Relaxed structures from a DFT study of P on S's site at the S core of the 30° Shockley partial in ZnS (F-43m)

They can include metastable forms and reference structures, such as a clean host or a free molecule. Learned potentials proposed many of the starting structures, and made any amorphous part.

The defect in the dipole's cell (PS287Zn288, charge -1), relaxed in r2SCAN:
576
Lattice="20.4859 -18.6917 0.9476 19.2474 18.6917 -1.1336 0 0 15.2456" pbc="T T T"
S 10.454 8.929 -0.541
Zn 12.666 9.683 -0.452
Zn 25.902 9.768 -0.538
S 12.687 12.047 -0.456
S 25.887 12.066 -0.505
S 14.937 5.845 -0.386
S 21.562 5.838 -0.36
Zn 17.129 6.604 -0.355
Zn 23.738 6.643 -0.424
S 17.11 8.945 -0.394
S 23.714 8.957 -0.447
Zn 19.31 9.725 -0.395
S 19.314 12.058 -0.38
Zn 14.907 12.805 -0.389
Zn 21.522 12.859 -0.414
S 21.545 15.184 -0.351
Zn 21.619 3.514 -0.272
Zn 17.176 15.944 -0.308
S 24.026 -0.401 -0.069
Zn 19.609 0.395 -0.085
Zn 26.151 0.443 -0.101
Zn 13.002 0.35 -0.048
S 15.375 -3.497 0.143
S 22.003 -3.498 0.093
Zn 17.542 -2.712 0.083
Zn 24.194 -2.741 0.119
S 26.522 -6.597 0.243
S 28.744 -3.444 0.224
S 13.252 -6.627 0.328
Zn 28.732 -5.835 0.316
Zn 10.968 -2.637 0.254
Zn 8.847 -5.827 0.527
Zn 30.984 -2.777 0.539
S 8.809 -3.556 0.579
S 35.434 -3.537 0.623
Zn 4.522 -2.688 0.712
S 4.576 -0.361 0.832
S 31.172 -0.397 0.802
S 37.76 -0.405 0.754
Zn 35.599 0.391 0.797
Zn 2.427 0.412 0.909
S 35.743 2.72 0.978
Zn 4.854 3.511 1.1
Zn 31.47 3.61 1.109
S 31.449 5.901 1.173
Zn 29.25 0.632 1.318
S 29.255 2.875 1.347
Zn 7.131 6.588 1.28
S 9.38 2.718 1.375
S 11.582 5.81 1.441
Zn 27.026 6.698 1.35
S 27.016 8.995 1.358
Zn 24.814 12.885 1.407
Zn 11.605 3.422 1.487
S 24.859 5.861 1.479
Zn 13.783 6.57 1.506
Zn 20.442 6.621 1.544
S 13.783 8.931 1.463
S 20.419 8.95 1.511
Zn 15.99 9.697 1.508
Zn 22.613 9.751 1.464
S 16.007 12.044 1.518
S 22.609 12.071 1.485
Zn 18.22 12.828 1.53
Zn 9.64 0.304 1.6
S 16.143 2.728 1.628
S 22.744 2.722 1.643
Zn 18.318 3.501 1.647
Zn 24.89 3.55 1.559
S 18.256 5.838 1.559
S 18.255 15.166 1.591
Zn 20.476 15.971 1.564
S 20.736 -0.393 1.836
S 27.323 -0.384 1.834
Zn 16.329 0.392 1.828
Zn 22.896 0.398 1.82
S 14.192 -0.387 1.885
S 23.088 -15.937 2.033
S 18.681 -3.496 1.995
S 25.354 -3.49 2.044
Zn 14.231 -2.703 2.04
Zn 20.862 -2.726 1.986
Zn 18.71 -15.166 2.057
S 18.763 -12.834 2.125
S 25.379 -12.824 2.137
Zn 20.976 -12.05 2.106
S 20.985 -9.711 2.121
Zn 23.195 -8.946 2.136
S 16.549 -6.604 2.129
S 23.183 -6.599 2.095
Zn 18.736 -5.823 2.083
Zn 25.388 -5.848 2.137
Zn 27.56 -2.754 2.092
Zn 14.411 -12.023 2.202
S 14.389 -9.718 2.232
S 27.622 -9.732 2.213
Zn 16.582 -8.921 2.156
S 29.845 -6.604 2.24
Zn 12.14 -5.817 2.235
S 12.084 -3.533 2.166
Zn 29.836 -8.982 2.297
Zn 9.973 -8.919 2.376
S 9.952 -6.626 2.417
Zn 32.07 -5.882 2.392
S 32.105 -3.515 2.448
Zn 34.347 -2.767 2.531
Zn 7.791 -2.682 2.494
S 5.571 -3.497 2.61
S 34.474 -0.418 2.691
Zn 5.701 0.433 2.732
Zn 32.348 0.433 2.73
Zn 38.875 0.401 2.667
S 1.305 -0.383 2.806
S 7.807 -0.393 2.837
Zn 34.697 3.535 2.893
S 32.481 2.741 2.998
S 5.94 2.769 3.024
Zn 30.353 6.688 3.093
Zn 8.211 3.486 3.195
S 8.219 5.851 3.218
S 28.147 5.929 3.244
Zn 28.119 3.646 3.264
Zn 10.452 6.558 3.329
S 10.455 8.937 3.272
Zn 25.907 9.78 3.272
S 25.897 12.083 3.305
S 12.785 2.703 3.444
S 14.921 5.823 3.426
Zn 23.74 6.649 3.387
S 17.105 8.935 3.417
S 23.718 8.964 3.364
Zn 12.668 9.686 3.361
Zn 19.305 9.721 3.417
S 12.687 12.048 3.356
S 19.313 12.055 3.432
Zn 14.907 12.806 3.423
Zn 21.521 12.857 3.398
S 26.012 2.747 3.47
Zn 14.971 3.472 3.51
Zn 21.621 3.516 3.541
S 21.563 5.841 3.452
Zn 17.116 6.592 3.456
S 21.546 15.184 3.461
Zn 17.175 15.944 3.502
S 19.454 2.723 3.566
S 10.911 -0.447 3.735
S 17.457 -0.39 3.749
S 24.026 -0.402 3.742
Zn 19.615 0.395 3.731
Zn 26.151 0.443 3.711
Zn 13.021 0.369 3.762
Zn 22.006 -15.165 3.94
S 15.378 -3.502 3.948
S 22.004 -3.499 3.904
Zn 17.546 -2.717 3.892
Zn 24.195 -2.742 3.931
S 19.778 -15.955 3.957
S 22.063 -12.823 4.011
Zn 24.288 -12.061 4.041
Zn 17.684 -12.042 4.037
S 24.302 -9.708 4.049
Zn 19.882 -8.935 4.027
S 19.859 -6.603 3.992
Zn 15.43 -5.815 4.035
Zn 22.055 -5.838 3.994
S 28.744 -3.443 4.036
S 15.478 -12.838 4.098
S 17.681 -9.716 4.057
Zn 26.52 -8.96 4.11
Zn 13.284 -8.928 4.144
S 13.255 -6.628 4.13
S 26.522 -6.593 4.057
Zn 28.732 -5.833 4.129
Zn 11.006 -2.709 4.095
S 11.083 -9.707 4.266
Zn 8.857 -5.819 4.335
S 8.83 -3.528 4.401
S 35.433 -3.537 4.435
Zn 30.984 -2.776 4.351
Zn 4.519 -2.689 4.529
S 4.572 -0.36 4.645
S 31.172 -0.397 4.613
S 37.758 -0.405 4.561
Zn 35.597 0.392 4.608
Zn 2.418 0.414 4.723
Zn 9.053 0.319 4.849
S 35.743 2.72 4.789
Zn 4.842 3.512 4.93
Zn 31.47 3.609 4.919
S 31.449 5.9 4.984
Zn 29.25 0.632 5.128
S 9.322 2.685 5.105
Zn 7.12 6.599 5.119
S 29.255 2.875 5.157
S 11.562 5.769 5.25
Zn 27.025 6.698 5.16
S 27.015 8.995 5.167
Zn 24.811 12.876 5.224
Zn 11.572 3.372 5.311
S 24.859 5.861 5.289
Zn 13.764 6.548 5.32
S 13.775 8.913 5.274
S 20.414 8.944 5.322
Zn 15.982 9.686 5.32
Zn 22.609 9.746 5.276
S 16.002 12.035 5.329
S 22.606 12.066 5.297
Zn 18.214 12.823 5.341
S 16.129 2.718 5.437
Zn 24.889 3.549 5.37
S 18.248 5.83 5.369
Zn 20.435 6.615 5.355
S 18.25 15.161 5.401
Zn 20.47 15.967 5.375
S 22.744 2.721 5.455
Zn 18.307 3.493 5.457
S 20.739 -0.396 5.649
S 27.324 -0.384 5.645
Zn 16.306 0.382 5.631
Zn 22.897 0.397 5.632
S 14.158 -0.396 5.685
S 23.082 -15.938 5.847
S 18.682 -3.499 5.806
Zn 14.247 -2.716 5.85
Zn 20.863 -2.728 5.797
Zn 18.71 -15.166 5.869
S 18.763 -12.834 5.937
Zn 20.977 -12.05 5.92
S 20.986 -9.711 5.934
S 16.55 -6.606 5.939
S 23.183 -6.6 5.908
Zn 18.737 -5.825 5.894
S 25.354 -3.491 5.857
Zn 27.56 -2.754 5.905
S 25.375 -12.825 5.955
Zn 14.411 -12.024 6.012
S 14.388 -9.718 6.041
S 27.619 -9.725 6.033
Zn 16.582 -8.924 5.966
Zn 23.195 -8.947 5.952
Zn 12.148 -5.836 6.043
Zn 25.388 -5.849 5.953
S 12.103 -3.549 5.991
Zn 29.835 -8.983 6.113
S 29.844 -6.605 6.053
Zn 9.973 -8.924 6.183
S 9.955 -6.63 6.22
Zn 32.069 -5.883 6.205
S 32.103 -3.516 6.26
Zn 34.346 -2.768 6.342
Zn 7.785 -2.696 6.342
S 5.566 -3.506 6.422
S 34.473 -0.418 6.502
Zn 32.346 0.433 6.542
Zn 38.867 0.401 6.476
S 1.294 -0.386 6.612
S 7.805 -0.408 6.611
Zn 5.687 0.394 6.577
Zn 34.696 3.534 6.704
S 5.931 2.74 6.838
S 32.48 2.74 6.809
Zn 30.352 6.686 6.904
Zn 8.206 3.42 7.006
S 8.221 5.803 7.024
Zn 28.119 3.645 7.075
S 28.146 5.927 7.054
Zn 10.445 6.537 7.143
S 10.451 8.919 7.082
Zn 25.903 9.768 7.084
S 25.891 12.069 7.117
S 14.911 5.81 7.237
Zn 23.735 6.642 7.198
S 17.098 8.926 7.228
S 23.713 8.956 7.175
Zn 12.662 9.676 7.172
Zn 19.298 9.713 7.228
S 12.684 12.04 7.166
S 19.306 12.047 7.243
Zn 14.903 12.8 7.234
Zn 21.514 12.849 7.211
S 12.768 2.676 7.253
S 26.012 2.746 7.28
Zn 14.951 3.457 7.321
S 21.559 5.836 7.262
Zn 17.107 6.583 7.267
S 21.533 15.174 7.27
Zn 17.171 15.941 7.313
S 19.447 2.719 7.375
Zn 21.616 3.511 7.351
S 10.912 -0.521 7.491
Zn 19.604 0.391 7.537
Zn 26.153 0.443 7.522
S 17.444 -0.392 7.55
S 24.028 -0.403 7.554
Zn 12.976 0.33 7.596
S 22.004 -3.5 7.716
Zn 17.548 -2.719 7.704
Zn 24.194 -2.743 7.743
S 19.776 -15.955 7.77
Zn 22.004 -15.166 7.759
S 22.062 -12.824 7.825
Zn 17.683 -12.042 7.848
Zn 19.88 -8.936 7.839
S 19.858 -6.604 7.804
Zn 15.431 -5.819 7.847
Zn 22.054 -5.839 7.806
S 15.38 -3.505 7.761
S 28.744 -3.445 7.848
S 15.477 -12.839 7.908
Zn 24.288 -12.066 7.863
S 17.679 -9.717 7.869
S 24.301 -9.712 7.864
Zn 26.519 -8.966 7.935
S 13.255 -6.632 7.944
S 26.521 -6.597 7.873
Zn 28.731 -5.835 7.942
Zn 11.013 -2.723 7.947
Zn 13.284 -8.932 7.955
S 11.082 -9.709 8.075
Zn 8.855 -5.846 8.147
S 8.836 -3.565 8.21
S 35.43 -3.542 8.245
Zn 30.983 -2.777 8.163
Zn 4.508 -2.705 8.347
S 31.173 -0.398 8.425
S 37.753 -0.407 8.372
Zn 35.593 0.391 8.419
S 4.54 -0.381 8.456
Zn 2.4 0.412 8.533
S 35.74 2.72 8.601
Zn 9.148 0.265 8.683
Zn 31.469 3.608 8.731
Zn 4.857 3.493 8.759
S 31.448 5.899 8.796
Zn 29.25 0.63 8.94
S 9.342 2.654 8.91
Zn 7.138 6.553 8.943
S 29.254 2.874 8.969
Zn 27.024 6.693 8.972
S 27.014 8.988 8.978
Zn 24.803 12.861 9.038
Zn 11.576 3.362 9.133
S 11.564 5.762 9.061
S 24.857 5.857 9.1
Zn 13.762 6.543 9.134
S 13.773 8.908 9.085
S 20.409 8.939 9.132
Zn 15.979 9.683 9.131
Zn 22.604 9.738 9.087
S 15.998 12.032 9.14
S 22.597 12.055 9.108
S 16.125 2.716 9.245
Zn 24.889 3.547 9.181
S 18.245 5.826 9.179
Zn 20.432 6.611 9.166
Zn 18.21 12.82 9.152
S 18.244 15.158 9.212
Zn 20.464 15.964 9.186
S 22.742 2.719 9.264
Zn 18.302 3.49 9.267
Zn 16.306 0.382 9.442
Zn 22.896 0.396 9.441
S 14.165 -0.404 9.494
S 20.737 -0.396 9.454
S 27.323 -0.385 9.457
S 18.682 -3.499 9.618
Zn 20.862 -2.728 9.608
S 23.085 -15.942 9.661
Zn 18.708 -15.165 9.682
S 18.76 -12.834 9.749
Zn 20.974 -12.05 9.733
S 20.983 -9.711 9.746
S 23.181 -6.6 9.721
Zn 18.736 -5.826 9.706
S 25.353 -3.491 9.669
Zn 27.559 -2.755 9.717
Zn 14.247 -2.719 9.667
S 25.38 -12.841 9.769
Zn 14.41 -12.027 9.824
S 27.623 -9.757 9.845
Zn 16.581 -8.924 9.778
Zn 23.192 -8.948 9.765
S 16.549 -6.607 9.752
Zn 25.386 -5.85 9.766
S 12.112 -3.564 9.821
S 14.388 -9.722 9.851
Zn 29.832 -8.994 9.923
S 29.842 -6.614 9.863
Zn 12.146 -5.847 9.864
Zn 9.973 -8.932 9.997
S 9.955 -6.642 10.035
Zn 32.067 -5.887 10.015
S 32.103 -3.52 10.071
Zn 7.763 -2.696 10.128
S 5.55 -3.531 10.233
Zn 34.345 -2.77 10.154
S 34.473 -0.42 10.315
Zn 38.859 0.4 10.288
S 7.81 -0.454 10.353
S 1.283 -0.39 10.423
Zn 5.73 0.356 10.364
Zn 32.347 0.432 10.354
Zn 34.695 3.534 10.517
S 32.479 2.74 10.621
S 5.951 2.714 10.655
Zn 30.351 6.685 10.717
S 8.235 5.744 10.845
Zn 8.251 3.308 10.857
Zn 28.119 3.643 10.887
S 28.145 5.925 10.867
S 10.45 8.915 10.891
Zn 25.903 9.766 10.896
S 25.892 12.063 10.929
S 14.916 5.811 11.048
Zn 10.439 6.53 10.952
Zn 23.737 6.641 11.009
S 17.099 8.928 11.039
S 23.713 8.954 10.986
Zn 12.661 9.675 10.982
Zn 19.299 9.714 11.039
S 12.683 12.04 10.977
Zn 14.903 12.801 11.045
Zn 21.512 12.848 11.021
S 12.774 2.673 11.069
S 26.011 2.745 11.092
Zn 14.95 3.455 11.134
S 21.56 5.836 11.072
Zn 17.109 6.584 11.079
S 19.304 12.047 11.053
S 21.529 15.172 11.08
Zn 17.173 15.941 11.126
S 19.451 2.721 11.183
Zn 21.618 3.512 11.161
S 10.861 -0.475 11.303
Zn 19.613 0.393 11.345
Zn 26.151 0.442 11.333
S 17.456 -0.391 11.354
S 24.025 -0.402 11.365
Zn 12.957 0.298 11.397
S 22.002 -3.498 11.528
Zn 17.547 -2.717 11.516
S 19.775 -15.956 11.581
Zn 22.005 -15.168 11.569
S 22.062 -12.825 11.635
S 19.856 -6.602 11.617
Zn 22.052 -5.837 11.617
S 15.383 -3.504 11.578
Zn 24.193 -2.741 11.554
S 15.476 -12.839 11.722
Zn 24.29 -12.069 11.67
Zn 17.681 -12.042 11.661
S 17.677 -9.716 11.681
S 24.302 -9.714 11.673
Zn 26.523 -8.974 11.738
Zn 19.878 -8.935 11.651
S 26.522 -6.603 11.681
Zn 15.429 -5.816 11.66
S 28.744 -3.447 11.659
Zn 10.997 -2.685 11.743
Zn 13.285 -8.94 11.768
S 13.26 -6.644 11.757
Zn 28.731 -5.839 11.752
S 11.081 -9.712 11.891
Zn 8.856 -5.836 11.96
S 8.829 -3.565 12.008
Zn 30.983 -2.778 11.974
S 35.431 -3.541 12.057
Zn 4.506 -2.704 12.153
S 4.536 -0.382 12.248
S 31.172 -0.399 12.237
S 37.756 -0.407 12.189
Zn 35.596 0.39 12.233
Zn 2.403 0.412 12.334
S 35.741 2.719 12.413
Zn 31.469 3.609 12.544
Zn 4.865 3.492 12.554
S 31.448 5.9 12.609
Zn 7.144 6.55 12.732
Zn 29.25 0.63 12.752
S 9.411 2.635 12.791
S 29.254 2.874 12.781
Zn 27.024 6.693 12.784
S 27.014 8.989 12.792
Zn 24.8 12.861 12.844
S 11.58 5.798 12.872
S 24.858 5.858 12.912
Zn 13.779 6.564 12.943
S 13.781 8.925 12.896
S 20.412 8.942 12.943
Zn 15.987 9.694 12.942
Zn 22.606 9.739 12.897
S 22.596 12.055 12.918
Zn 11.607 3.41 12.952
Zn 24.889 3.547 12.993
S 18.253 5.833 12.99
Zn 20.438 6.615 12.976
S 16.004 12.041 12.951
Zn 18.216 12.826 12.964
S 18.252 15.163 13.025
Zn 20.473 15.968 12.999
S 16.139 2.726 13.055
S 22.742 2.72 13.076
Zn 18.313 3.497 13.076
Zn 9.771 0.233 13.208
Zn 16.323 0.391 13.243
S 14.19 -0.39 13.293
S 20.736 -0.394 13.268
S 27.323 -0.385 13.268
Zn 22.895 0.398 13.254
S 18.68 -3.496 13.432
Zn 20.86 -2.726 13.421
S 23.088 -15.941 13.469
Zn 18.708 -15.166 13.493
Zn 20.974 -12.05 13.542
S 23.181 -6.599 13.53
Zn 18.734 -5.822 13.519
S 25.353 -3.491 13.479
Zn 27.559 -2.755 13.527
Zn 14.232 -2.703 13.477
S 18.761 -12.834 13.56
S 25.383 -12.84 13.574
Zn 14.41 -12.025 13.638
S 27.625 -9.758 13.65
S 20.983 -9.711 13.556
Zn 16.579 -8.921 13.591
Zn 23.193 -8.947 13.571
S 16.548 -6.604 13.566
Zn 25.387 -5.849 13.572
S 12.107 -3.567 13.608
S 14.387 -9.719 13.669
Zn 29.833 -8.992 13.731
S 29.843 -6.612 13.674
Zn 12.143 -5.843 13.665
Zn 9.97 -8.926 13.811
Zn 32.068 -5.886 13.826
S 9.95 -6.636 13.852
S 32.104 -3.518 13.882
Zn 7.753 -2.69 13.916
S 5.541 -3.534 14.041
Zn 34.346 -2.769 13.966
S 34.474 -0.419 14.127
Zn 5.722 0.387 14.138
Zn 38.874 0.399 14.102
S 7.76 -0.467 14.152
S 1.302 -0.385 14.242
Zn 32.347 0.432 14.165
Zn 34.696 3.534 14.328
S 32.48 2.74 14.432
S 5.957 2.736 14.462
Zn 30.352 6.689 14.529
Zn 8.257 3.36 14.649
Zn 28.119 3.645 14.699
S 8.235 5.78 14.654
S 28.146 5.928 14.679
Zn 10.446 6.546 14.761
S 12.822 2.739 14.88
S 26.011 2.747 14.904
Zn 14.989 3.495 14.944
S 19.452 2.724 14.997
P 10.901 -0.403 15.138
S 17.45 -0.385 15.174
S 19.778 -15.956 15.391
Zn 22.006 -15.167 15.374
S 22.063 -12.824 15.444
S 19.857 -6.602 15.427
Zn 22.053 -5.837 15.428
S 15.477 -12.839 15.533
Zn 24.289 -12.064 15.471
Zn 17.683 -12.041 15.472
S 17.679 -9.716 15.492
S 24.302 -9.71 15.48
Zn 26.522 -8.966 15.539
Zn 19.88 -8.935 15.462
Zn 15.426 -5.81 15.472
Zn 13.282 -8.926 15.582
S 11.081 -9.707 15.704
